Relaxed structures from a DFT study of Tl on Si's site at the 90° Shockley partial in Si (Fd-3m)

They can include metastable forms and reference structures, such as a clean host or a free molecule. Learned potentials proposed many of the starting structures, and made any amorphous part.

The defect in the dipole's cell (Si575Tl, charge +1), relaxed in r2SCAN:
576
Lattice="18.8602 -18.9094 0.0129 21.0645 18.9094 -0.0214 0 0 15.3992" pbc="T T T"
Si 19.649 -16.151 0.018
Si 21.837 -15.348 0.018
Si 15.068 -13.006 0.011
Si 21.738 -12.99 0.013
Si 17.292 -12.206 0.013
Si 23.924 -12.159 0.012
Si 10.543 -9.886 0.009
Si 17.26 -9.839 0.011
Si 23.898 -9.817 0.01
Si 19.487 -9.053 0.011
Si 19.517 -6.692 0.012
Si 26.126 -6.694 0.004
Si 8.261 -5.888 0.007
Si 15.066 -5.902 0.005
Si 21.746 -5.901 0.01
Si 28.339 -5.928 0.027
Si 34.835 -3.66 0.003
Si 28.38 -3.582 0.036
Si 15.166 -3.533 0.005
Si 21.85 -3.541 0.012
Si 3.687 -2.757 0.019
Si 17.438 -2.759 0.006
Si 24.084 -2.749 0.007
Si 17.735 -0.408 0.014
Si 1.091 0.395 0.031
Si 19.972 0.396 -0.003
Si 20.248 2.747 0.007
Si 26.931 2.71 0.015
Si 34.061 2.685 0.023
Si 7.341 2.791 0.001
Si 13.74 2.895 0.017
Si 22.493 3.545 0.009
Si 36.264 3.538 0.013
Si 15.948 3.605 0.007
Si 29.326 5.839 0.038
Si 16.013 5.942 0.011
Si 22.609 5.903 0.006
Si 31.593 6.611 -0.006
Si 18.225 6.706 0.005
Si 24.851 6.681 0.009
Si 24.889 9.048 0.003
Si 11.643 9.068 -0.006
Si 18.251 9.052 0.008
Si 13.851 9.824 0.027
Si 20.458 9.846 0
Si 27.124 9.83 0.012
Si 20.428 12.201 -0.001
Si 27.104 12.205 -0.001
Si 16.037 12.918 -0.003
Si 22.637 12.993 -0.005
Si 22.544 15.352 -0.006
Si 18.128 16.122 -0.004
Si 3.355 -0.398 0.08
Si 7.632 0.428 0.071
Si 13.833 12.161 0.061
Si 30.598 -2.876 0.171
Si 29.179 3.463 0.189
Si 13.347 0.612 0.263
Si 31.172 -0.648 0.732
Si 11.133 0.616 1.254
Si 33.38 -0.629 1.694
Si 11.72 -3.429 1.805
Si 10.575 2.868 1.76
Si 18.545 -15.345 1.947
Si 18.423 -12.989 1.937
Si 25.024 -12.957 1.923
Si 13.892 -12.263 1.933
Si 20.631 -12.197 1.936
Si 13.89 -9.87 1.926
Si 20.596 -9.841 1.933
Si 27.186 -9.816 1.909
Si 9.428 -9.051 1.937
Si 16.129 -9.067 1.937
Si 29.404 -9.092 1.93
Si 22.805 -9.041 1.936
Si 29.401 -6.77 1.937
Si 16.164 -6.69 1.941
Si 22.833 -6.69 1.935
Si 9.436 -6.644 1.926
Si 18.411 -5.91 1.938
Si 25.048 -5.907 1.929
Si 11.686 -5.83 1.867
Si 25.137 -3.555 1.933
Si 4.838 -3.534 1.947
Si 18.514 -3.545 1.942
Si 33.769 -2.92 1.942
Si 20.765 -2.753 1.934
Si 14.055 -2.704 1.909
Si 21.036 -0.402 1.919
Si 27.609 -0.428 1.893
Si 23.304 0.391 1.873
Si 37.728 0.399 1.926
Si 23.572 2.743 1.94
Si 4.08 2.761 1.934
Si 16.958 2.755 1.938
Si 32.721 3.374 1.911
Si 19.183 3.544 1.935
Si 25.845 3.498 1.949
Si 6.231 3.61 1.905
Si 12.708 3.73 1.921
Si 32.717 5.789 1.915
Si 19.293 5.899 1.932
Si 25.968 5.874 1.928
Si 12.731 6.039 1.932
Si 14.946 6.738 1.936
Si 21.515 6.697 1.93
Si 8.342 6.77 1.864
Si 28.255 9.043 1.943
Si 14.954 9.067 1.949
Si 21.555 9.056 1.929
Si 17.157 9.838 1.934
Si 23.779 9.847 1.926
Si 17.127 12.18 1.938
Si 23.758 12.211 1.924
Si 19.318 12.982 1.927
Si 25.981 13.009 1.924
Si 19.225 15.332 1.923
Si 21.41 16.14 1.918
Si 21.096 18.498 1.929
Si 16.349 -16.151 1.95
Si 31.599 -6.02 2.025
Si 27.354 -2.784 1.965
Si 7.062 -2.708 1.955
Si 14.526 -0.374 2.01
Si 4.485 0.414 2
Si 16.742 0.399 1.963
Si 28.228 6.65 1.968
Si 31.586 -3.692 2.104
Si 6.796 -0.341 2.106
Si 30.356 2.651 2.054
Si 29.804 0.336 2.34
Si 11.232 -0.343 3.461
Si 34.271 0.334 3.697
Si 9.469 3.685 3.695
Si 26.089 -9.066 3.842
Si 12.773 -9.038 3.843
Si 12.791 -6.637 3.823
Si 10.66 -2.651 3.752
Si 24.29 -0.404 3.829
Si 36.58 -0.422 3.793
Si 1.113 0.405 3.85
Si 26.508 0.37 3.785
Si 33.983 2.7 3.814
Si 13.679 2.783 3.828
Si 36.211 3.527 3.829
Si 9.448 6.01 3.766
Si 31.602 6.626 3.848
Si 24.862 6.69 3.848
Si 24.905 9.065 3.848
Si 27.146 12.26 3.847
Si 22.625 12.985 3.846
Si 22.527 15.341 3.843
Si 18.118 16.14 3.843
Si 19.659 -16.147 3.872
Si 21.843 -15.341 3.871
Si 15.063 -13.015 3.853
Si 21.735 -12.991 3.862
Si 17.287 -12.216 3.859
Si 23.927 -12.192 3.858
Si 10.545 -9.878 3.858
Si 17.261 -9.85 3.857
Si 23.89 -9.849 3.857
Si 19.486 -9.061 3.858
Si 19.52 -6.701 3.857
Si 26.093 -6.739 3.853
Si 28.308 -6.036 3.859
Si 15.052 -5.873 3.863
Si 21.744 -5.904 3.858
Si 8.325 -5.807 3.86
Si 28.332 -3.729 3.87
Si 34.83 -3.624 3.894
Si 15.125 -3.495 3.87
Si 21.846 -3.549 3.855
Si 8.314 -3.392 3.852
Si 3.662 -2.764 3.862
Si 24.073 -2.758 3.853
Si 17.417 -2.745 3.868
Si 3.343 -0.405 3.87
Si 17.717 -0.395 3.925
Si 13.427 0.424 3.902
Si 19.986 0.394 3.878
Si 20.248 2.747 3.864
Si 26.968 2.7 3.88
Si 7.297 2.893 3.856
Si 22.489 3.543 3.86
Si 15.893 3.553 3.857
Si 29.347 5.819 3.908
Si 15.988 5.906 3.861
Si 22.617 5.906 3.852
Si 18.203 6.684 3.854
Si 11.64 6.774 3.854
Si 18.239 9.034 3.855
Si 11.637 9.095 3.862
Si 13.856 9.814 3.881
Si 20.445 9.836 3.853
Si 27.143 9.871 3.857
Si 13.845 12.138 3.917
Si 20.419 12.192 3.852
Si 16.028 12.944 3.871
Si 30.467 -2.869 4.034
Si 29.312 3.416 3.996
Si 7.706 0.603 4.121
Si 29.906 -0.619 4.547
Si 9.908 0.607 5.123
Si 27.689 -0.611 5.534
Si 10.444 2.851 5.628
Si 11.71 -3.438 5.738
Si 33.418 -0.434 5.724
Si 37.709 0.393 5.709
Si 8.356 6.751 5.716
Si 21.112 18.508 5.744
Si 16.301 -16.158 5.781
Si 18.511 -15.358 5.789
Si 18.414 -12.998 5.787
Si 25.023 -12.943 5.796
Si 13.938 -12.212 5.778
Si 20.622 -12.207 5.787
Si 20.587 -9.851 5.786
Si 13.913 -9.835 5.767
Si 27.194 -9.825 5.762
Si 9.427 -9.051 5.784
Si 16.148 -9.05 5.779
Si 22.795 -9.058 5.781
Si 29.399 -9.062 5.797
Si 16.179 -6.682 5.777
Si 22.816 -6.712 5.784
Si 29.398 -6.74 5.806
Si 9.434 -6.65 5.782
Si 31.603 -6 5.848
Si 18.423 -5.907 5.781
Si 25.027 -5.941 5.779
Si 11.68 -5.836 5.761
Si 25.088 -3.606 5.783
Si 4.823 -3.544 5.778
Si 18.53 -3.547 5.781
Si 27.298 -2.894 5.775
Si 20.78 -2.752 5.782
Si 33.71 -2.798 5.79
Si 7.035 -2.71 5.769
Si 14.015 -2.698 5.818
Si 21.06 -0.402 5.794
Si 4.326 0.408 5.821
Si 16.581 0.405 5.848
Si 23.298 0.403 5.777
Si 16.937 2.748 5.787
Si 4.09 2.772 5.781
Si 23.584 2.754 5.782
Si 19.166 3.538 5.779
Si 25.858 3.528 5.782
Si 32.857 3.503 5.776
Si 6.244 3.632 5.8
Si 12.655 3.585 5.755
Si 12.7 5.931 5.765
Si 19.287 5.896 5.779
Si 25.964 5.896 5.777
Si 32.781 5.876 5.768
Si 14.912 6.694 5.786
Si 21.512 6.691 5.774
Si 28.221 6.667 5.801
Si 14.937 9.035 5.802
Si 21.552 9.05 5.774
Si 28.254 9.054 5.781
Si 17.147 9.81 5.781
Si 23.775 9.84 5.771
Si 17.128 12.151 5.779
Si 23.753 12.203 5.767
Si 19.312 12.984 5.774
Si 25.971 13.004 5.765
Si 19.225 15.341 5.769
Si 21.412 16.145 5.768
Si 31.582 -3.677 5.906
Si 6.533 -0.376 5.882
Si 14.26 -0.336 5.948
Si 30.631 2.679 5.881
Si 31.233 0.374 6.185
Si 9.816 -0.374 7.309
Si 26.775 0.337 7.55
Si 10.412 -2.683 7.596
Si 24.451 -0.407 7.646
Si 34.525 0.367 7.608
Si 9.465 3.677 7.588
Si 9.44 6.001 7.643
Si 19.657 -16.15 7.708
Si 21.842 -15.346 7.714
Si 15.071 -13 7.709
Si 21.74 -12.989 7.711
Si 17.293 -12.204 7.712
Si 23.925 -12.158 7.712
Si 10.547 -9.868 7.711
Si 17.261 -9.838 7.71
Si 23.899 -9.816 7.709
Si 12.783 -9.056 7.693
Si 19.487 -9.052 7.71
Si 26.107 -9.034 7.688
Si 12.814 -6.67 7.672
Si 19.519 -6.69 7.712
Si 26.128 -6.694 7.703
Si 8.262 -5.885 7.706
Si 15.068 -5.898 7.704
Si 21.747 -5.9 7.71
Si 28.341 -5.926 7.726
Si 28.387 -3.581 7.736
Si 34.816 -3.638 7.687
Si 8.19 -3.512 7.697
Si 15.166 -3.531 7.704
Si 21.852 -3.541 7.711
Si 3.688 -2.756 7.718
Si 17.439 -2.758 7.706
Si 24.087 -2.75 7.705
Si 17.734 -0.407 7.714
Si 36.734 -0.415 7.663
Si 1.095 0.397 7.727
Si 19.972 0.396 7.697
Si 20.24 2.747 7.702
Si 27.011 2.699 7.665
Si 34.014 2.703 7.709
Si 7.343 2.791 7.702
Si 13.737 2.895 7.718
Si 29.326 3.434 7.716
Si 22.482 3.547 7.697
Si 36.23 3.543 7.698
Si 15.944 3.605 7.71
Si 29.353 5.835 7.71
Si 16.012 5.941 7.712
Si 22.606 5.905 7.7
Si 31.605 6.639 7.691
Si 11.644 6.743 7.685
Si 18.222 6.706 7.705
Si 24.848 6.687 7.698
Si 11.642 9.067 7.694
Si 18.251 9.051 7.707
Si 24.887 9.053 7.697
Si 13.85 9.824 7.727
Si 20.456 9.848 7.7
Si 27.118 9.848 7.697
Si 20.429 12.203 7.696
Si 27.101 12.218 7.692
Si 16.027 12.935 7.691
Si 22.636 12.995 7.694
Si 22.546 15.353 7.691
Si 18.113 16.129 7.69
Si 3.357 -0.398 7.779
Si 7.633 0.428 7.771
Si 13.831 12.159 7.76
Si 30.6 -2.846 7.864
Si 13.346 0.612 7.964
Si 31.141 -0.601 8.377
Si 11.133 0.616 8.955
Si 33.354 -0.614 9.369
Si 11.721 -3.427 9.506
Si 10.575 2.868 9.461
Si 16.359 -16.15 9.619
Si 18.553 -15.344 9.631
Si 18.425 -12.988 9.634
Si 25.024 -12.956 9.623
Si 13.896 -12.26 9.631
Si 20.633 -12.196 9.635
Si 13.891 -9.866 9.625
Si 20.598 -9.839 9.632
Si 27.187 -9.814 9.609
Si 16.131 -9.065 9.636
Si 29.405 -9.089 9.63
Si 9.429 -9.045 9.637
Si 22.807 -9.038 9.635
Si 29.402 -6.765 9.638
Si 16.166 -6.688 9.64
Si 22.835 -6.688 9.635
Si 9.437 -6.64 9.627
Si 18.412 -5.908 9.637
Si 25.051 -5.903 9.628
Si 11.687 -5.827 9.567
Si 25.141 -3.552 9.633
Si 4.839 -3.535 9.647
Si 18.517 -3.543 9.641
Si 33.759 -2.906 9.632
Si 20.767 -2.752 9.633
Si 14.056 -2.703 9.609
Si 21.042 -0.4 9.616
Si 27.617 -0.423 9.595
Si 23.313 0.392 9.567
Si 37.728 0.398 9.609
Si 23.583 2.745 9.605
Si 4.081 2.761 9.631
Si 16.959 2.755 9.638
Si 32.729 3.382 9.626
Si 19.184 3.544 9.634
Si 25.86 3.505 9.588
Si 6.231 3.611 9.604
Si 12.707 3.73 9.623
Si 32.719 5.796 9.612
Si 19.294 5.899 9.63
Si 25.97 5.882 9.609
Si 12.732 6.039 9.632
Si 14.947 6.738 9.637
Si 21.516 6.697 9.627
Si 28.222 6.678 9.621
Si 8.343 6.771 9.564
Si 14.955 9.067 9.647
Si 21.556 9.057 9.626
Si 28.252 9.06 9.614
Si 17.157 9.839 9.63
Si 23.779 9.848 9.623
Si 17.127 12.181 9.625
Si 23.759 12.212 9.622
Si 19.318 12.983 9.622
Si 25.982 13.009 9.624
Si 19.224 15.334 9.611
Si 21.41 16.14 9.614
Si 21.096 18.498 9.622
Si 31.598 -6.011 9.722
Si 27.358 -2.778 9.661
Si 7.063 -2.708 9.655
Si 14.527 -0.374 9.71
Si 4.486 0.414 9.699
Si 16.743 0.399 9.663
Si 30.36 2.662 9.691
Si 31.579 -3.683 9.793
Si 6.797 -0.341 9.805
Si 29.812 0.353 10.037
Si 11.233 -0.343 11.162
Si 34.283 0.315 11.38
Si 9.468 3.685 11.396
Si 15.065 -13.017 11.55
Si 26.095 -9.058 11.541
Si 12.772 -9.04 11.543
Si 12.791 -6.637 11.523
Si 10.66 -2.652 11.453
Si 24.298 -0.398 11.528
Si 36.591 -0.429 11.481
Si 1.112 0.403 11.544
Si 26.516 0.382 11.482
Si 26.915 2.727 11.538
Si 34.053 2.689 11.483
Si 13.681 2.783 11.529
Si 22.509 3.542 11.544
Si 29.186 3.521 11.505
Si 36.265 3.526 11.506
Si 22.621 5.905 11.547
Si 9.448 6.011 11.466
Si 31.594 6.617 11.542
Si 24.865 6.688 11.539
Si 24.907 9.063 11.543
Si 27.146 9.862 11.55
Si 20.42 12.191 11.547
Si 27.147 12.253 11.545
Si 22.627 12.983 11.545
Si 22.527 15.34 11.54
Si 18.128 16.134 11.535
Si 19.658 -16.147 11.564
Si 21.843 -15.341 11.568
Si 21.736 -12.989 11.561
Si 17.291 -12.215 11.557
Si 23.93 -12.188 11.557
Si 10.544 -9.883 11.559
Si 17.262 -9.849 11.556
Si 23.893 -9.843 11.556
Si 19.488 -9.06 11.557
Si 19.521 -6.699 11.557
Si 26.099 -6.727 11.554
Si 28.317 -6.02 11.561
Si 15.052 -5.875 11.562
Si 21.746 -5.902 11.557
Si 8.324 -5.809 11.561
Si 28.338 -3.703 11.573
Si 34.839 -3.635 11.572
Si 15.126 -3.495 11.57
Si 21.849 -3.546 11.554
Si 8.314 -3.392 11.553
Si 3.663 -2.767 11.562
Si 24.075 -2.752 11.552
Si 17.418 -2.745 11.568
Si 3.343 -0.407 11.568
Si 17.72 -0.394 11.623
Si 13.428 0.424 11.602
Si 19.99 0.394 11.574
Si 20.262 2.747 11.556
Si 7.296 2.893 11.556
Si 15.896 3.553 11.558
Si 15.991 5.906 11.56
Si 29.311 5.881 11.56
Si 18.206 6.684 11.553
Si 11.641 6.775 11.553
Si 18.241 9.035 11.551
Si 11.638 9.097 11.561
Si 13.858 9.816 11.579
Si 20.448 9.835 11.552
Si 13.846 12.142 11.611
Si 16.034 12.935 11.561
Si 30.484 -2.856 11.728
Si 7.705 0.603 11.821
Si 29.936 -0.581 12.265
Si 9.908 0.607 12.823
Si 27.706 -0.575 13.246
Si 10.445 2.852 13.328
Si 11.709 -3.439 13.437
Si 33.495 -0.5 13.422
Si 37.712 0.385 13.407
Si 8.357 6.753 13.415
Si 21.115 18.506 13.443
Si 16.312 -16.164 13.481
Si 18.521 -15.361 13.488
Si 18.412 -13.001 13.487
Si 25.023 -12.941 13.496
Si 13.933 -12.226 13.476
Si 20.623 -12.208 13.487
Si 20.587 -9.851 13.485
Si 13.908 -9.841 13.466
Si 27.194 -9.822 13.462
Si 9.425 -9.059 13.485
Si 16.146 -9.057 13.479
Si 22.796 -9.056 13.48
Si 29.401 -9.06 13.496
Si 9.433 -6.655 13.483
Si 16.176 -6.685 13.477
Si 22.818 -6.708 13.483
Si 29.4 -6.733 13.506
Si 31.61 -5.998 13.545
Si 18.421 -5.91 13.481
Si 25.03 -5.932 13.479
Si 11.679 -5.839 13.461
Si 4.823 -3.551 13.479
Si 25.094 -3.594 13.483
Si 18.529 -3.548 13.48
Si 27.302 -2.866 13.477
Si 33.751 -2.853 13.491
Si 20.779 -2.753 13.482
Si 7.033 -2.71 13.469
Si 14.015 -2.7 13.517
Si 21.06 -0.402 13.492
Si 4.324 0.408 13.52
Si 16.583 0.404 13.546
Si 23.298 0.404 13.475
Si 16.947 2.749 13.485
Tl 30.525 2.694 13.544
Si 4.085 2.773 13.481
Si 23.582 2.755 13.481
Si 19.18 3.537 13.477
Si 25.85 3.536 13.481
Si 33.041 3.469 13.451
Si 6.241 3.632 13.5
Si 12.656 3.585 13.455
Si 32.767 5.842 13.464
Si 12.701 5.932 13.464
Si 19.292 5.896 13.478
Si 25.956 5.899 13.477
Si 14.914 6.695 13.485
Si 21.518 6.687 13.474
Si 28.213 6.661 13.503
Si 14.939 9.037 13.5
Si 21.556 9.048 13.474
Si 28.251 9.047 13.484
Si 17.15 9.807 13.478
Si 23.78 9.834 13.471
Si 17.132 12.148 13.475
Si 23.754 12.199 13.468
Si 19.316 12.98 13.472
Si 25.975 12.994 13.468
Si 19.227 15.337 13.467
Si 21.415 16.143 13.466
Si 31.593 -3.668 13.603
Si 6.531 -0.375 13.582
Si 14.262 -0.336 13.647
Si 31.358 0.216 13.945
Si 9.815 -0.375 15.007
Si 10.411 -2.684 15.295
Si 24.441 -0.406 15.349
Si 26.757 0.347 15.261
Si 34.551 0.346 15.324
Si 9.464 3.678 15.286
Si 9.44 6.002 15.342
Si 12.778 -9.066 15.393
Si 26.106 -9.034 15.387
Si 12.811 -6.676 15.372
Si 8.188 -3.513 15.396
Si 36.756 -0.424 15.373
Si 11.644 6.743 15.383
